Formula, Space group, Case, Method, Remark, Result, lab value
Ca3LaFe8, P-4m2, -, DFT-PBE, -, largest spin moment on one atom 1.880 μB, -
Cr4S3OBr4, -, "freestanding sheet, +1% biaxial strain in its plane", DFT-PBEsol, -, "largest spin moment on one atom 2.784 μB; energy relative to the unstrained cell 1.703 meV/atom; mean in-plane stress, positive in tension 1.159 N/m", -
VPtS2Se2, -, "freestanding sheet, on the lattice of SnPtS2Se2", DFT-HSE06, -, largest spin moment on one atom 1.380 μB, -
rhombohedral BiFeO3, R3c, -, DFT-PBE, -, largest spin moment on one atom 3.643 μB, "ordered moment 3.7 μB (perovskite, for Fe, neutron diffraction)"
rutile VO2, -, spins alternating (001) planes, DFT-PBE, doubtful, largest spin moment on one atom 0.000 μB, -
LiAsVO4, Cmcm, -, DFT-r2SCAN, -, largest spin moment on one atom 2.590 μB, -
Nb4CrGe3, I4/mcm, -, DFT-PBE, -, largest spin moment on one atom 2.010 μB, -
Mg3Y16Ni4Al, R3m, -, DFT-PBE, -, largest spin moment on one atom 0.000 μB, -